{"formula": "dhcp aluminum", "sg": "P6_3/mmc, No. 194", "case": "at 6 GPa", "xc": "rSCAN", "density of states N(E) averaged over approximately EF ± 0.2 eV [states/eV per atom]": 0.350, "⟨vF⟩ [10⁵ m/s]": 13.62}
{"formula": "tetragonal MnO (manganese(II) oxide)", "sg": "P4_2/mmc, No. 131", "xc": "DFT-r2SCAN", "remark": "not the ground state", "density of states N(E) averaged over approximately EF ± 0.2 eV [states/eV per atom]": 0.448, "⟨vF⟩ [10⁵ m/s]": 3.285, "spin polarization P close to the Fermi level [%]": 31.91, "highest spin magnetic moment among all atomic sites [μB]": 3.649, "observed": "MnO (rock-salt, Fm-3m): ordered moment 4.7 μB (for Mn)"}
{"formula": "monoclinic SbNbCl8", "sg": "C2/m, No. 12", "case": "at 2 GPa", "xc": "PBE+D3(BJ)", "density of states N(E) averaged over approximately EF ± 0.2 eV [states/eV per atom]": 0.300}
{"formula": "tetragonal MnSn", "sg": "P4/mmm, No. 123", "xc": "DFT-PBE", "density of states N(E) averaged over approximately EF ± 0.2 eV [states/eV per atom]": 0.747, "⟨vF⟩ [10⁵ m/s]": 4.961, "spin polarization P close to the Fermi level [%]": -27.17, "highest spin magnetic moment among all atomic sites [μB]": 3.349}
{"formula": "hexagonal LuAuGe", "sg": "P6_3mc, No. 186", "case": "-0.75% uniaxial strain along [11-20]", "xc": "DFT-PBE", "remark": "doubtful", "density of states N(E) averaged over approximately EF ± 0.2 eV [states/eV per atom]": 0.148}
{"formula": "tetragonal TaSbS5", "sg": "I4mm, No. 107", "xc": "DFT-PBEsol", "density of states N(E) averaged over approximately EF ± 0.2 eV [states/eV per atom]": 0.447}
{"formula": "rhombohedral HgSbO2", "sg": "R-3m, No. 166", "xc": "DFT-PBEsol", "remark": "doubtful: it relaxed to a cell whose proportions differ from the given one's by over 8%", "density of states N(E) averaged over approximately EF ± 0.2 eV [states/eV per atom]": 0.525, "⟨vF⟩ [10⁵ m/s]": 2.862, "G_VRH [GPa]": 8.38, "VRH-averaged elastic modulus E [GPa]": 23.12, "stiffness matrix element C11 [GPa]": 98.67, "stiffness matrix element C12 [GPa]": 57.00}
{"formula": "Nd2Zn3Tl3", "sg": "Pmmm", "case": "+1.6% biaxial strain in the (010) plane", "xc": "DFT-PBE", "density of states N(E) averaged over approximately EF ± 0.2 eV [states/eV per atom]": 1.316, "spin polarization P close to the Fermi level [%]": 38.84, "highest spin magnetic moment among all atomic sites [μB]": 3.182, "elastic strain energy [meV/atom]": 1.870, "mean in-plane stress σ∥ (positive = tensile) [GPa]": 0.607}
{"formula": "TiWC", "sg": "P3m1", "case": "at 2.5 GPa", "xc": "DFT-PBEsol", "density of states N(E) averaged over approximately EF ± 0.2 eV [states/eV per atom]": 0.341, "⟨vF⟩ [10⁵ m/s]": 2.209}
{"formula": "tetragonal Hf2Zn", "sg": "I4/mmm, No. 139", "xc": "DFT-r2SCAN", "density of states N(E) averaged over approximately EF ± 0.2 eV [states/eV per atom]": 0.645, "⟨vF⟩ [10⁵ m/s]": 4.321}
{"formula": "tetragonal Ti2RuCu", "sg": "P4mm, No. 99", "xc": "DFT-PBE", "density of states N(E) averaged over approximately EF ± 0.2 eV [states/eV per atom]": 0.917, "⟨vF⟩ [10⁵ m/s]": 2.768}
{"formula": "CeIr3B2", "sg": "P6/mmm", "xc": "DFT-PBEsol", "remark": "doubtful", "density of states N(E) averaged over approximately EF ± 0.2 eV [states/eV per atom]": 0.747}